According to DFT-r2SCAN, Pb2TmSbO6 (R-3) has an elastic modulus c<sub>15</sub> of 13.8 GPa. According to r²SCAN+rVV10, Sr6Bi3O (Cmc21) has an elastic modulus c<sub>11</sub> of 42.4 GPa, an elastic modulus c<sub>12</sub> of 17.7 GPa, an elastic modulus c<sub>13</sub> of 19.8 GPa, an elastic modulus c<sub>22</sub> of 43.6 GPa, an elastic modulus c<sub>23</sub> of 18.3 GPa and an elastic modulus c<sub>33</sub> of 49.0 GPa. At the DFT-r2SCAN level, SrLa2PtO5 (P4/mbm) shows an elastic modulus c<sub>11</sub> of 179 GPa, an elastic modulus c<sub>12</sub> of 96.1 GPa, an elastic modulus c<sub>13</sub> of 79.2 GPa, an elastic modulus c<sub>33</sub> of 210 GPa, an elastic modulus c<sub>44</sub> of 12.7 GPa and an elastic modulus c<sub>66</sub> of 61.9 GPa. At the DFT-r2SCAN level, intermetallic Au<sub>6</sub>GaSn (R-3, no. 148) shows an elastic modulus c<sub>11</sub> of 156 GPa, an elastic modulus c<sub>12</sub> of 113 GPa, an elastic modulus c<sub>13</sub> of 85.7 GPa, an elastic modulus c<sub>33</sub> of 111 GPa, an elastic modulus c<sub>44</sub> of 13.0 GPa and an elastic modulus c<sub>14</sub> of 0.8 GPa.